{"formula": "LiCu2Rh3S6", "sg": "R-3", "xc": "DFT (PBEsol)", "remark": "doubtful: the gap is so narrow that the bands may be inverted", "harmonic mean of the directional hole effective masses [mₑ]": 0.461}
{"formula": "Ca4N2HI", "sg": "R-3m", "xc": "DFT (PBEsol)", "ε(0)": 16.2}
{"formula": "TiTaPd2Si2", "sg": "Amm2", "xc": "DFT (PBEsol)", "compression modulus [GPa]": 170}
{"formula": "YAlN2", "sg": "P3m1", "xc": "PET-OMat-S (machine-learned potential)", "cell volume per atom [A^3/atom]": 14.5}
{"formula": "Ac4N2TeSeI2", "sg": "Cm", "xc": "r2SCAN+D3(BJ)", "cell volume per atom [A^3/atom]": 32.9}
{"formula": "In5Ga", "sg": "C2/m", "xc": "hybrid DFT (HSE06)", "cell volume per atom [A^3/atom]": 25.4}
{"formula": "HfZr2Ti3Al6", "sg": "C2/m", "xc": "DFT (PBEsol)", "cell volume per atom [A^3/atom]": 17.2}
{"formula": "Ta2Pd", "sg": "P4/nmm", "xc": "HISS+SOC", "DOS within ~0.2 eV of E_F [states/eV per atom]": 0.640}
{"formula": "NbRu3", "sg": "I4/mmm", "xc": "MS-B86bl", "DOS within ~0.2 eV of E_F [states/eV per atom]": 1.029, "mean Fermi velocity ⟨v_F⟩ [10⁵ m/s]": 4.586}
{"formula": "CaPdNiP2", "sg": "I-4m2", "case": "+3.6% uniaxial strain along [001]", "xc": "PET-OMat-S (machine-learned potential)", "cell volume per atom [A^3/atom]": 15.9}
{"formula": "In5GaAsPSb4", "sg": "Cm", "case": "+1% uniaxial strain along [100]", "xc": "r2SCAN+rVV10", "E_strain [meV atom⁻¹]": 0.483, "uniaxial stress (+ tensile, − compressive) [GPa]": 0.509}
{"formula": "Ta2RuAl", "sg": "Immm", "xc": "MACE-MPA-0 (machine-learned potential)", "formation enthalpy [eV/atom]": -0.33}